Calculated properties

Within LAK on r²SCAN+rVV10 geometries, Br-doped 2H-WSe2 (P63/mmc) with 1% of Se sites substituted (3.2×10²⁰ cm⁻³) (ordered uncharged dopants in a bulk layered crystal, r2SCAN+rVV10-optimized lattice of the undoped material, spin-orbit effects ignored) (remark: not checked against measurements) is found to have an energy of the conduction valley at 0.25 of the way from K to H relative to the band edge (undoped host) of 0.260 eV, a change on doping in the energy of the conduction valley at 0.25 of the way from K to H relative to the band edge of 0.020 eV, a depth of the valence valley at K below the valence band edge (undoped host) of 0.223 eV and a change on doping in the depth of the valence valley at K below the valence band edge of -0.006 eV. Within TASK on r²SCAN+rVV10 geometries, 2H-WS2 (P63/mmc) with Fe on 4.17% of the W sites (7.7×10²⁰ cm⁻³) (bulk layered crystal, periodic array of neutral dopants, at the undoped r2SCAN+rVV10 lattice, site symmetry -6m2, no spin-orbit coupling) (remark: not checked against measurements; another form is close in energy, and other methods may prefer it) is found to have an energy of the conduction valley at 0.25 of the way from K to H relative to the band edge (undoped host) of 0.023 eV. Os-doped 2H-WSe2 (P63/mmc) with 4.17% of W sites substituted (6.7×10²⁰ cm⁻³) (bulk van der Waals crystal, ordered neutral dopants, lattice fixed at undoped-host r2SCAN+rVV10 values, mm2 (C2v) site, without spin-orbit coupling) was studied in HSE06 on r²SCAN+rVV10 geometries (remark: not checked against measurements), where its energy of the conduction valley at 0.25 of the way from K to H relative to the band edge (undoped host) equals 0.256 eV, its change on doping in the energy of the conduction valley at 0.25 of the way from K to H relative to the band edge equals 0.032 eV, its depth of the valence valley at K below the valence band edge (undoped host) equals 0.190 eV and its change on doping in the depth of the valence valley at K below the valence band edge equals -0.028 eV.